Simulation summary

| formula | system | functional | remark | result |
|---|---|---|---|---|
| gas-phase addition of HCOOH to WOCl4 to form W(HCOO)(OH)Cl4 | - | ωB97X-D3(BJ) | - | entropy of activation at 298 K and 1 bar (singlet pathway, from separated reactants) -159.1 J/(mol K); ΔZPVE from the separated reactants to the singlet TS -2.7 kJ/mol |
| reaction of InH2Cl with H2 to form InH3 and HCl in the gas phase | - | ωB97X-D3(BJ) | - | entropy of activation at 298 K and 1 bar (singlet pathway, from separated reactants) -111.3 J/(mol K); ΔZPVE from the separated reactants to the singlet TS 5.9 kJ/mol |
| gas-phase reaction of RhCl3 with PH3 giving the oxidative-addition product RhH(PH2)Cl3 | - | ωB97X-D3(BJ) | a ground state's spin is unsure; spin-contaminated | entropy of activation at 298 K and 1 bar (singlet pathway, from separated reactants) -147.5 J/(mol K); ΔZPVE from the separated reactants to the singlet TS 2.9 kJ/mol |
| metathesis reaction GeH3Cl + SiH4 → GeH4 + SiH3Cl in the gas phase | - | ωB97X-D3(BJ) | - | entropy of activation at 298 K and 1 bar (singlet pathway, from separated reactants) -121.1 J/(mol K); ΔZPVE from the separated reactants to the singlet TS 5.4 kJ/mol |
| gas-phase reaction WF6 + Si(OH)(OSiH3)3 → W(OH)F5 + SiF(OSiH3)3 | second reactant: a molecular model of a lone silanol; surface modeled: silica | ωB97X-D3(BJ) | - | entropy of activation at 298 K and 1 bar (singlet pathway, from separated reactants) -215.7 J/(mol K); ΔZPVE from the separated reactants to the singlet TS 8.4 kJ/mol |
| reaction of SiF3CH3 with HF to form SiF4 and CH4 in the gas phase | - | ωB97X-D3(BJ) | - | entropy of activation at 298 K and 1 bar (singlet pathway, from separated reactants) -147.3 J/(mol K); ΔZPVE from the separated reactants to the singlet TS 0.1 kJ/mol |
| reaction of Ta(CH3)3Cl2 with CH3OH to form Ta(CH3O)(CH3)2Cl2 and CH4 in the gas phase | - | ωB97X-D3(BJ) | - | entropy of activation at 298 K and 1 bar (singlet pathway, from separated reactants) -182.0 J/(mol K); ΔZPVE from the separated reactants to the singlet TS 2.0 kJ/mol |
| gas-phase reaction of the rhodium amidinate complex Rh(Me-amd)(CO)2 with atomic chlorine to form Rh(CH3NC(CH2)NCH3)(CO)2 and HCl | Me-amd: N,N'-dimethylacetamidinate | ωB97X-D3(BJ) | - | Δ‡S at 298 K and 1 bar (doublet PES, referenced to separated reactants) -131.1 J/(mol K); ZPVE term in the enthalpy barrier for the doublet channel with respect to infinitely separated reactants -17.2 kJ/mol |
| reaction of AlH(CH3)2 with H2O2 to form AlH(CH3)(OOH) and CH4 in the gas phase | - | ωB97X-D3(BJ) | - | entropy of activation at 298 K and 1 bar (singlet pathway, from separated reactants) -165.7 J/(mol K); ΔZPVE from the separated reactants to the singlet TS -1.5 kJ/mol |
| the gas-phase silylation InF3 + SiH2Cl2 → In(SiHCl2)F2 + HF | - | ωB97X-D3(BJ) | - | entropy of activation at 298 K and 1 bar (singlet pathway, from separated reactants) -148.9 J/(mol K); ΔZPVE from the separated reactants to the singlet TS -5.3 kJ/mol |
| gas-phase reaction of Ir(CH2CHCH2)(CO)3 with CH4 giving the oxidative-addition product IrH(CH2CHCH2)(CH3)(CO)3 | - | ωB97X-D3(BJ) | - | entropy of activation at 298 K and 1 bar (singlet pathway, from separated reactants) -121.6 J/(mol K); ΔZPVE from the separated reactants to the singlet TS -3.4 kJ/mol |
| metathesis reaction AlH(CH3)Cl + SiH4 → AlH2Cl + SiH3CH3 in the gas phase | - | ωB97X-D3(BJ) | - | entropy of activation at 298 K and 1 bar (singlet pathway, from separated reactants) -161.6 J/(mol K); ΔZPVE from the separated reactants to the singlet TS 12.9 kJ/mol |